Computed values

We ran optB88-vdW on the (0001) surface of Zr3N2 (R-3c) (5.2 Å film) and found that its work function is 4.21 eV. We ran MVS on WVO4 (Pmn21) and found that its density of states within about 0.4 eV of the Fermi level is 0.333 states/eV per atom, its spin polarisation near the Fermi level is 62.23 % and its largest spin moment on one atom is 1.658 μB. We ran DFT-HSE06 on the (001) surface of alpha-PbCl2 (t_film = 14.9 Å) and found that its ionization potential is 7.78 eV. When NaCr5Se8 (C2/m, monoclinic) is calculated with r2SCAN+rVV10, the calculated widest gap near the Fermi level is 0.453 eV and the calculated gap between filled and empty levels is 0.453 eV. When an ultrathin sheet of Ti2PdS6 (P-1, triclinic) (2-layer-thick film) is calculated with HSE06+D3, the calculated smallest direct gap is 1.372 eV. When the Cu_Ti defect in cubic TiAl3 (site fraction 1/8) is calculated with DFT (LDA) (remark: doubtful: it includes the strain energy of another functional's geometry), the substitution energy is 1.65 eV. When the (11-20) surface of Fe3Ga2 (R-3m, rhombohedral) (t_film = 4.0 Å) is calculated with DFT-PBEsol, the net moment is 1.44 μB per atom. We ran SCAN+rVV10 on SnSb3 (Pmm2, orthorhombic) and found that its density of states within about 0.4 eV of the Fermi level is 0.441 states/eV per atom. When Cu2CdSnS4 (C2, monoclinic) is calculated with DFT-HSE06, the volume is 21.5 Å³ per atom. When SnIn2Te4 (C2/m, monoclinic) is calculated with r2SCAN+rVV10, the volume is 31.7 Å³ per atom. When a film with its surfaces parallel to the (0001) planes of Au2In3 (about 13 Å thick, with copper in place of the outermost indium) is calculated with DFT-PBEsol, the work function is 5.03 eV. When the Sn_Te^× defect in SrSnSeTe (Pmm2, orthorhombic) (supercell size: 32 atoms) is calculated with DFT-HSE06, the largest spin moment on one atom is 0.485 μB. When the (10-10) surface of AuPd2InSn2 (P-3m1, trigonal) (t_film = 15.9 Å) is calculated with DFT-r2SCAN (remark: doubtful: the cells may differ in a second way, such as a distortion that only some of them made, so their differences needn't come from the stated change), the surface energy is 0.34 J/m². We ran MACE-MPA-0 (machine-learned potential) on the Mn_Nb defect in NbPt (P4/mmm, tetragonal) (site fraction 1/16) and found that its substitution energy is 0.57 eV. We ran PET-OMat-S+D3(BJ) (machine-learned potential) on the Cl_S defect (site 2 of 2) in Hf5S4Se6 (P-1, triclinic) (site fraction 1/8) and found that its substitution energy is -0.41 eV. We ran DFT-r2SCAN on the Vac_O^× defect (site 4 of 5) in SrBiVO5 (P-1, triclinic) (32-atom supercell, elemental reference states) and found that its defect formation energy is 4.73 eV. We ran DFT-HSE06 on Sn substituting for Si in Pd4Si (Fdd2) (1 in 6) (remark: doubtful: the cell isn't fully relaxed) and found that its substitution energy is 0.71 eV. We ran optB88-vdW on the Cd_In^× defect (site 2 of 2) in CdIn2SnO6 (R3, rhombohedral) (supercell size: 30 atoms) and found that its net spin moment of the cell is 0.999 μB and its largest spin moment on one atom is 0.121 μB. We ran DFT (LDA) on Si4C3Ge (Pmc21, orthorhombic) (remark: doubtful: it includes the strain energy of another functional's geometry) and found that its energy of formation is 0.05 eV per atom. When Ga5As2Sb3 (Cm) is calculated with DFT-r2SCAN, the lattice constant a is 7.295 Å, the lattice constant b is 4.212 Å and the lattice constant c is 17.37 Å. We ran AM05 on the Te_Al defect in MgAl2O4 (Cmcm, orthorhombic) (site fraction 1/12) and found that its net spin moment of the cell is 0.999 μB and its largest spin moment on one atom is 0.336 μB. We ran TM on the Zr_Sc defect in Sc2Si3 (Fdd2, orthorhombic) (site fraction 1/12) and found that its density of states within about 0.4 eV of the Fermi level is 0.374 states/eV per atom. We ran DFT-r2SCAN on TiCo2Si (Fm-3m) and found that its density of states within about 0.4 eV of the Fermi level is 0.218 states/eV per atom, its spin polarisation near the Fermi level is 99.21 % and its largest spin moment on one atom is 1.132 μB. When Ru substituting for Ir in Sc2IrAg (P4/mmm) (1 in 8) is calculated with DFT-HSE06, the substitution energy is 0.79 eV.